Simulation summary

Task: estimate the r2SCAN+rVV10 result for Sb₄O₅Br₂ (space group P2₁/c).
Answer: D_calc 5.34 g/cm3, formation energy with respect to competing phases -7 meV atom⁻¹ and cohesive energy E_c 3.88 eV per atom

Q: What does r2SCAN+rVV10 give for Sc(SCN)S (space group P2₁/m)?
A: The D_calc is 2.25 g/cm3 and the cohesive energy E_c is 5.52 eV per atom.

Q: What does r2SCAN meta-GGA give for LiAsF₆ (lithium hexafluoroarsenate(V)) (space group Fm3̄m)?
A: The D_calc is 3.06 g/cm3 and the formation energy with respect to competing phases is 15 meV atom⁻¹.

Q: What does r2SCAN meta-GGA give for ScAuSi (space group P6̄m2)?
A: The D_calc is 8.46 g/cm3, the cohesive energy E_c is 4.84 eV per atom and the density of states at the Fermi energy is 0.116 per eV per atom.

Task: estimate the r2SCAN+rVV10 result for PbB₂O₃F₂ (space group P31m).
Answer: D_calc 6.40 g/cm3 and cohesive energy E_c 5.89 eV per atom

In experiments on LaI3 (Cmcm), the density is 5.63 g/cm³.
Q: What does r2SCAN+D4 give for LaI₃ (lanthanum(III) iodide) (space group Cmcm)?
A: The D_calc is 5.39 g/cm3 and the formation energy with respect to competing phases is -183 meV atom⁻¹.

Q: What does r2SCAN+rVV10 give for TaO₂(OH)·H₂O (space group Pc)?
A: The D_calc is 5.81 g/cm3 and the cohesive energy E_c is 5.27 eV per atom.

Task: estimate the r2SCAN+rVV10 result for TiReRuSb (space group P4/nmm).
Answer: D_calc 12.28 g/cm3, formation energy with respect to competing phases 158 meV atom⁻¹, cohesive energy E_c 5.87 eV per atom and density of states at the Fermi energy 0.06 per eV per atom

Q: What does r2SCAN meta-GGA give for CaPd₂Si₂ (space group I4/mmm)?
A: The D_calc is 5.91 g/cm3, the formation energy with respect to competing phases is -55 meV atom⁻¹, the cohesive energy E_c is 4.74 eV per atom and the density of states at the Fermi energy is 0.51 per eV per atom.

Q: What does r2SCAN meta-GGA give for LiAgAl2 (space group Fm-3m)?
A: The D_calc is 4.53 g/cm3, the formation energy with respect to competing phases is 64 meV atom⁻¹, the cohesive energy E_c is 3.01 eV per atom and the density of states at the Fermi energy is 0.21 per eV per atom.

Q: What does r2SCAN meta-GGA give for KSrF₃ (space group R3c)?
A: The D_calc is 3.14 g/cm3, the formation energy with respect to competing phases is 68 meV atom⁻¹ and the cohesive energy E_c is 4.70 eV per atom.

When CaCl2 (Pnnm) is measured, the density is 2.15 g/cm³ (given as specific gravity) and the cohesive energy is 4.17 eV per atom (heats of formation).
Q: What does r2SCAN+rVV10 give for orthorhombic CaCl2 (space group Pnnm)?
A: The D_calc is 2.24 g/cm3, the formation energy with respect to competing phases is 10 meV atom⁻¹ and the cohesive energy E_c is 4.41 eV per atom.

Q: What does r2SCAN meta-GGA give for Os₃Be (space group P6₃/mmc)?
A: The D_calc is 18.52 g/cm3, the formation energy with respect to competing phases is 396 meV atom⁻¹, the cohesive energy E_c is 6.78 eV per atom and the density of states at the Fermi energy is 0.52 per eV per atom.

Task: estimate the r2SCAN meta-GGA result for Sc₃Al₂C₂O₂N (space group R3̄m).
Answer: D_calc 3.71 g/cm3, formation energy with respect to competing phases 35 meV atom⁻¹ and cohesive energy E_c 6.44 eV per atom

Q: What does r2SCAN+rVV10 give for NaPbSb (space group P6₃mc)?
A: The D_calc is 6.17 g/cm3, the formation energy with respect to competing phases is -3 meV atom⁻¹ and the cohesive energy E_c is 2.64 eV per atom.

Q: What does r2SCAN+rVV10 give for Ba₃GeO (space group Pnma)?
A: The D_calc is 5.45 g/cm3, the formation energy with respect to competing phases is -34 meV atom⁻¹ and the cohesive energy E_c is 4.28 eV per atom.

Task: estimate the r2SCAN meta-GGA result for Li₄CaN₃H₃ (space group Imm2).
Answer: D_calc 1.79 g/cm3, formation energy with respect to competing phases 38 meV atom⁻¹ and cohesive energy E_c 3.34 eV per atom

Q: What does r2SCAN meta-GGA give for CaYPd2 (space group Fm-3m)?
A: The D_calc is 6.67 g/cm3, the formation energy with respect to competing phases is 24 meV atom⁻¹, the cohesive energy E_c is 4.38 eV per atom and the density of states at the Fermi energy is 0.49 per eV per atom.

Task: estimate the r2SCAN meta-GGA result for RbKO (space group P4/nmm).
Answer: D_calc 3.51 g/cm3 and cohesive energy E_c 2.57 eV per atom

Q: What does r2SCAN+rVV10 give for LiGeBO4 (space group I-4)?
A: The D_calc is 3.71 g/cm3, the formation energy with respect to competing phases is 5 meV atom⁻¹ and the cohesive energy E_c is 5.64 eV per atom.

Task: estimate the r2SCAN meta-GGA result for BaIn₂O₄ (space group Fd3̄m).
Answer: D_calc 6.36 g/cm3, formation energy with respect to competing phases 65 meV atom⁻¹ and cohesive energy E_c 4.71 eV per atom

Task: estimate the r2SCAN meta-GGA result for Pd₅SnSi (space group P4/mmm).
Answer: D_calc 10.29 g/cm3, formation energy with respect to competing phases -21 meV atom⁻¹, cohesive energy E_c 4.67 eV per atom and density of states at the Fermi energy 0.15 per eV per atom

Task: estimate the r2SCAN meta-GGA result for LuHfN₂ (space group R3̄m).
Answer: D_calc 12.90 g/cm3, formation energy with respect to competing phases -15 meV atom⁻¹, cohesive energy E_c 7.09 eV per atom and density of states at the Fermi energy 0.21 per eV per atom

Q: What does r2SCAN meta-GGA give for MgNi₆CdN₂ (space group Fm3̄m)?
A: The D_calc is 7.83 g/cm3, the formation energy with respect to competing phases is 56 meV atom⁻¹, the cohesive energy E_c is 4.18 eV per atom and the density of states at the Fermi energy is 0.52 per eV per atom.